Relaxed structures from a DFT study of an SnS-type monolayer of PbSe

They can include metastable forms, forms that only their symmetry keeps from distorting, and reference structures, such as a clean host or a free molecule. Many lattices were held, and may come from another functional.

A free-standing sheet (2 Pb and 2 Se atoms), relaxed in r2SCAN+rVV10:
4
Lattice="4.3642 0 0 0 4.364 0 0 0 17" pbc="T T F"
Se 0.19 0 7.119
Pb 2.373 2.182 7.09
Pb 0.191 0 9.91
Se 2.374 2.182 9.881

A free-standing sheet (2 Pb and 2 Se atoms), relaxed in r2SCAN+rVV10 with the lattice free:
4
Lattice="4.3641 0.0001 0 0.0001 4.3641 0 0 0 17" pbc="T T F"
Se 0.191 0 7.118
Pb 2.373 2.182 7.09
Pb 0.191 0 9.91
Se 2.373 2.182 9.882

A free-standing sheet (2 Pb and 2 Se atoms), relaxed in r2SCAN:
4
Lattice="4.3839 0 0 0 4.3842 0 0 0 17" pbc="T T F"
Se 0.192 0 7.117
Pb 2.384 2.192 7.091
Pb 0.192 0 9.909
Se 2.384 2.192 9.883

A free-standing sheet (2 Pb and 2 Se atoms), relaxed in r2SCAN with the lattice free:
4
Lattice="4.3839 0.0002 0 0.0002 4.3839 0 0 0 17" pbc="T T F"
Se 0.192 0.001 7.116
Pb 2.383 2.191 7.092
Se 2.384 2.193 9.884
Pb 0.191 4.383 9.908

A free-standing sheet (2 Pb and 2 Se atoms), relaxed in PBEsol:
4
Lattice="4.3257 0 0 0 4.3255 0 0 0 17" pbc="T T F"
Se 0.189 0 7.076
Pb 2.352 2.163 7.129
Pb 0.189 0 9.871
Se 2.352 2.163 9.924

A free-standing sheet (2 Pb and 2 Se atoms), relaxed in PBEsol with the lattice free:
4
Lattice="4.3256 0 0 0 4.3256 0 0 0 17" pbc="T T F"
Se 0.189 0 7.076
Pb 2.352 2.163 7.129
Pb 0.189 0 9.871
Se 2.352 2.163 9.924

A free-standing sheet (2 Pb and 2 Se atoms), relaxed in LDA:
4
Lattice="4.2844 0 0 0 4.2842 0 0 0 17" pbc="T T F"
Se 0.187 0 7.098
Pb 2.33 2.142 7.126
Pb 0.187 0 9.874
Se 2.329 2.142 9.902

A free-standing sheet (2 Pb and 2 Se atoms), relaxed in LDA with the lattice free:
4
Lattice="4.2838 -0.0003 0 -0.0003 4.2838 0 0 0 17" pbc="T T F"
Pb 2.33 2.142 7.126
Se 0.186 4.283 7.097
Pb 0.188 0.001 9.874
Se 2.328 2.141 9.903
